Calculated properties

HSE06 predicts that K on Al's site in wurtzite AlN (P63mc) (charge -1, spin 1/2, about Cs symmetry, nucleus: Al with 4 N at 1.88 to 1.91 Å, 3.19 Å from the atom with the most spin) (remark: the isotropic part lacks core polarization) has an isotropic ²⁷Al hyperfine coupling a of 1.30 MHz and an axial ²⁷Al hyperfine coupling b (A∥ = a + 2b) of 0.72 MHz. r²SCAN on HSE06 geometries gives an interstitial Ir atom in α-Al2O3 (No. 167) (charge -2, spin 1/2, about C1 symmetry, nucleus: Al with 6 O at 1.84 to 1.99 Å, 4.37 Å from the atom with the most spin) (remark: a lower, rearranged state exists; the isotropic part lacks core polarization) an isotropic ²⁷Al hyperfine coupling a of 43.9 MHz and an axial ²⁷Al hyperfine coupling b (A∥ = a + 2b) of 2.71 MHz.